## TiSn$_{2}$TaO$_{6}$ [Fm$\bar{3}$m]
r2SCAN meta-GGA results
formation energy per atom: -2.27 eV/atom

## Mg$_{3}$Hg$_{2}$S$_{3}$Te$_{2}$ [I$\bar{4}$m2]
GGA-PBEsol results
formation energy per atom: -0.75 eV/atom

## HfTiMo$_{2}$N$_{2}$ [Pm]
HSE06 hybrid DFT results
remark: doubtful: it includes the strain energy of another functional's geometry
formation energy per atom: -0.93 eV/atom

## Ti$_{3}$V$_{3}$MoFe [R$\bar{3}$]
MACE-MPA-0 (machine-learned potential) results
remark: doubtful: it relaxed to a cell whose proportions differ from the given one's by over 8%
formation energy per atom: -0.03 eV/atom

## Ti$_{5}$Ga$_{2}$ [C2/m]
GGA-PBEsol results
formation energy per atom: -0.35 eV/atom

## LaAg$_{3}$Sb$_{2}$ [P$\bar{3}$m1]
SCAN results
remark: doubtful: it includes the strain energy of another functional's geometry
formation energy per atom: -0.49 eV/atom

## TlAu$_{2}$Sb [P4/mmm]
RPA@r2SCAN results
remark: doubtful: it includes the strain energy of another functional's geometry
formation energy per atom: 0.04 eV/atom

## B2Al2P3Sb [Cm]
GAM results
formation energy per atom: 0.21 eV/atom

## FeNi9Pd2 [P4/mmm]
PET-OMat-S (machine-learned potential) results
formation energy per atom: -0.01 eV/atom

## Y2CuGe6 [Amm2]
DFT-LDA results
remark: doubtful: it includes the strain energy of another functional's geometry
formation energy per atom: -0.50 eV/atom

## RbMgSb [P4/nmm]
HSE06 hybrid DFT results
formation energy per atom: -0.67 eV/atom

## TiIrRhGa [I-4m2]
HSE06 hybrid DFT results
formation energy per atom: -1.08 eV/atom

## V$_{3}$Se$_{2}$Te$_{4}$ [P3m1], moments aligned ferromagnetically
r2SCAN meta-GGA results
remark: doubtful: it includes the strain energy of another functional's geometry
formation energy per atom: -0.52 eV/atom

## NbCrTi4Si2C8 [Pm]
HSE06 hybrid DFT results
formation energy per atom: -0.06 eV/atom

## Sn$_{2}$Ge$_{3}$ [R3m]
LAK results
remark: doubtful: it includes the strain energy of another functional's geometry
formation energy per atom: 0.07 eV/atom

## TiVS$_{2}$ [P$\bar{3}$1m]
SCAN results
remark: doubtful: it includes the strain energy of another functional's geometry
formation energy per atom: -1.28 eV/atom

## Hf3ZrC2S2 [P-6m2], P-6m2 order with 15% unlike pairs
PET-OMat-S (machine-learned potential) results
formation energy per atom: -1.38 eV/atom

## Cs2LuScTe4 [R-3m]
HSE06 hybrid DFT results
formation energy per atom: -1.49 eV/atom

## Ti3Ta2AlC2 [P3m1]
PET-OMat-S (machine-learned potential) results
formation energy per atom: -0.53 eV/atom

## Hg2Li2SrP2 [R-3m]
MACE-MPA-0 (machine-learned potential) results
formation energy per atom: -0.44 eV/atom

## PuCl$_{3}$ (plutonium trichloride) [P6$_{3}$/m]
SevenNet-0 (machine-learned potential) results
formation energy per atom: -2.08 eV/atom
experimental value: formation enthalpy = -230 kcal/mol (298 K)

## CaTl$_{2}$Bi$_{2}$ [P6$_{3}$/mmc]
r2SCAN meta-GGA results
formation energy per atom: -0.27 eV/atom

## La$_{2}$PdCuGe$_{2}$ [P$\bar{6}$m2]
TM results
formation energy per atom: -0.81 eV/atom

## Pd$_{2}$Al$_{3}$ [P6$_{3}$/mmc]
HSE06 hybrid DFT results
formation energy per atom: -0.68 eV/atom

## RuPtP [F$\bar{4}$3m]
LAK results
remark: doubtful: it includes the strain energy of another functional's geometry
formation energy per atom: -0.55 eV/atom

## ReWTe$_{4}$ [P$\bar{3}$m1]
rev-vdW-DF2 results
formation energy per atom: 0.09 eV/atom

## LaNbCo$_{4}$ [F$\bar{4}$3m]
AM05 results
remark: doubtful: it includes the strain energy of another functional's geometry
formation energy per atom: 0.12 eV/atom

## CuAg [P21/m]
GGA-PBEsol results
formation energy per atom: 0.11 eV/atom

## LaEuAg$_{2}$Cu$_{2}$Ge$_{4}$ [C222]
r2SCAN meta-GGA results
formation energy per atom: -0.47 eV/atom

## Ag2CdSiSe2Te2 [Fmm2]
PET-OMAD-S (machine-learned potential) results
formation energy per atom: -0.20 eV/atom

## Ba$_{2}$Ir$_{3}$Pt [C2/m]
BLYP results
remark: doubtful: it includes the strain energy of another functional's geometry
formation energy per atom: -0.35 eV/atom

## Ta$_{4}$MoIr$_{3}$ [I4/mmm]
AM05 results
remark: doubtful: it includes the strain energy of another functional's geometry
formation energy per atom: -0.33 eV/atom